DFT results

At the DFT (r2SCAN) level, Tl3TeO6 (R3) shows an atomic volume of 16 Å3/atom.